Mg<sub>5</sub>Pt<sub>6</sub>Sb (Immm) | r2SCAN | real part of the dielectric function at 633 nm: -4.4 | imaginary relative permittivity (2nk) at 633 nm: 15
Hf<sub>2</sub>CoCuSn<sub>2</sub> (P3m1) | r2SCAN | real part of the dielectric function at 633 nm: 12 | imaginary relative permittivity (2nk) at 633 nm: 19
V<sub>4</sub>SiC<sub>2</sub>P (P-6m2) | r2SCAN | real part of the dielectric function at 633 nm: -0.25 | imaginary relative permittivity (2nk) at 633 nm: 20
LaIr2As2 (P4/nmm) | r2SCAN | real part of the dielectric function at 633 nm: 5.7 | imaginary relative permittivity (2nk) at 633 nm: 18
Ba<sub>2</sub>AuBi<sub>5</sub> (I4mm) | r2SCAN+rVV10 | real part of the dielectric function at 633 nm: -10 | imaginary relative permittivity (2nk) at 633 nm: 14
In<sub>5</sub>Ga<sub>5</sub>Sn (P-6m2) | r2SCAN | real part of the dielectric function at 633 nm: -45 | imaginary relative permittivity (2nk) at 633 nm: 25
NiCo<sub>3</sub>Te<sub>8</sub> (R-3m) | r2SCAN+rVV10 | real part of the dielectric function at 633 nm: 2.0 | imaginary relative permittivity (2nk) at 633 nm: 17
Ti3CO2 (Fddd) | r2SCAN | real part of the dielectric function at 633 nm: -12 | imaginary relative permittivity (2nk) at 633 nm: 14